PBEsol gives ZrMo2CN2 (P3m1) a ΔE_f of -0.63 eV/atom.

r2SCAN gives WRuN (P4/nmm) a DOS near E_F (about ±0.2 eV) of 0.683 states/eV per atom.

PET-OMat-S (machine-learned potential) gives AlTiInP3 (P3m1) (remark: without LO-TO splitting) a highest phonon wavenumber at q = 0 (without LO–TO splitting) of 393 cm^-1.

r2SCAN gives hexagonal NiSe a DOS near E_F (about ±0.2 eV) of 0.628 states/eV per atom, an average Fermi velocity of 4.051 10⁵ m/s, an arithmetic mean of the Voigt and Reuss shear moduli of 25.83 GPa, an E_VRH of 72.52 GPa, an elastic stiffness coefficient c11 of 173.1 GPa and an elastic stiffness coefficient c12 of 124.0 GPa.

PBEsol predicts that B3 BeTe ((001) in-plane biaxial strain of +1.5%) has a density of 5.045 g/cm^3, a mean distance to the closest neighbouring atom of 2.445 angstrom, a minimum first-shell distance around Te of 2.445 angstrom, a maximum first-shell Te–neighbour separation r_max of 2.445 angstrom and a lattice strain Δd/d_0 of the (001) planes of -1.234 %. In experiments on unstrained BeTe (zincblende, F-43m), the density is 5.09 g/cm³ (calculated (X-ray) density).

PBEsol predicts that ScGaAlN3 (I4mm) has an a-axis length of 3.048 angstrom, a length of lattice vector c of 12.61 angstrom, a density of 5.205 g/cm^3, a mean distance to the closest neighbouring atom of 2.030 angstrom, a minimum first-shell distance around Sc of 2.157 angstrom and a maximum first-shell Sc–neighbour separation r_max of 2.192 angstrom.

PBEsol gives Sn4Ni4Ti3Zr (P-43m) an average electron effective mass of 0.67 m0.

PBE predicts that rock-salt HfN (under an applied pressure of 10 GPa) has a DOS near E_F (about ±0.2 eV) of 0.286 states/eV per atom and an average Fermi velocity of 11.54 10⁵ m/s.